Calculated properties

At the WC level, the hexagonal Fe2 Mg1 (101̄0) surface (space group P6₃/mmc, No. 194) (12.4 Å thick film) shows a density of states within about 0.2 eV of the Fermi energy of 0.932 states/eV per atom, a spin polarization near the Fermi level of -40.05 % and a largest local spin magnetic moment μ_spin of 2.916 Bohr magnetons. At the r2SCAN+rVV10 level, the Ag_Cd defect (next to 1 Se and 3 Te) in monoclinic Cd2 Hg2 Se1 Te3 (space group Pm, No. 6) (1 out of 8) shows a calculated energy gap between occupied and unoccupied states of 0.000 eV. According to HISS, the anti-B-sesquioxide-type Mg₃N₂ (001) surface (10.6 Å thick film) (remark: doubtful: it includes the strain energy of another functional's geometry) has a surface energy σ of 2.5 J/m^2. According to HSE, a neutral O vacancy (next to 2 Cu and 4 Mg) in Mg5CuNi2O8 (space group P4/mmm) (32-atom cell) has a net magnetic moment of the simulation cell (spin only) of 7.999 Bohr magnetons and a largest local spin magnetic moment μ_spin of 1.729 Bohr magnetons. According to r²SCAN, monoclinic Pd2 Pt1 Se2 Te4 (space group Cm, No. 8) (remark: doubtful: the average over energy may be far from the value at the Fermi level itself, and can even change the other way) has a density of states within about 0.4 eV of the Fermi energy of 0.375 states/eV per atom. According to r2SCAN+SOC, the Ge_Ir (q = 0) defect in cubic Ca3 Ge4 Ir4 (space group I4̄3m, No. 217) (33-atom cell, chemical potentials of the pure elements) (remark: doubtful: it includes the strain energy of another functional's geometry) has a defect formation energy of 1.7 eV. At the r²SCAN level, monoclinic Hf2 In1 N5 Sc2 (space group C2/m, No. 12) shows a density of states within about 0.4 eV of the Fermi energy of 0.224 states/eV per atom. According to vdW-DF, a (10-11) film of Mg2LaAs2 (about 10 Å thick (on the ordered crystal's own axes), with P for the outermost As) has a calculated band gap E_g of 0.0 eV. At the r2SCAN+D4+SOC level, the Bi_Si defect (site 4 of 5) in monoclinic C1 Si4 (space group C2, No. 5) (1 out of 32) shows a substitutional energy of 2.6 eV. At the DFT-LDA level, a neutral S-on-Mg antisite in BaMg2S3 (space group Immm) (30-atom cell, from the pure elements) (remark: doubtful: it includes the strain energy of another functional's geometry) shows a defect formation energy of 4.0 eV. According to r2SCAN+D4, the I_Te defect in trigonal S2 Te1 Zn3 (space group P3m1, No. 156) (1 out of 4) has a calculated largest gap near E_F of 1.173 eV and a calculated energy gap between occupied and unoccupied states of 0.000 eV. According to HSE, orthorhombic Ag3 Te4 V1 (space group Pmn2₁, No. 31) has a calculated largest gap near E_F of 0.668 eV and a calculated energy gap between occupied and unoccupied states of 0.668 eV. At the GGA-PBEsol level, Ti substituting for Cu in chalcostibite CuSbS2 (space group Pnma) (25% Ti) shows a calculated energy gap between occupied and unoccupied states of 0.000 eV. According to HSE, monoclinic Ba1 F10 Sr1 Y2 (space group C2/m, No. 12) has an average bond length from Sr to its 6 closest atoms of 2.442 Å and an average bond length from Ba to its 6 closest atoms of 2.681 Å. According to GGA-PBEsol, monoclinic As1 H1 Rb2 Zn1 (space group P2₁/m, No. 11) has a mean atomic volume of 28 Å3/atom. At the GGA-PBEsol level, the Ga_Al (q = 0) defect (site 1 of 2) in monoclinic Al2 B3 Ga2 P7 (space group Cm, No. 8) (42-atom cell, chemical potentials of the pure elements) shows a defect formation energy of 0.3 eV.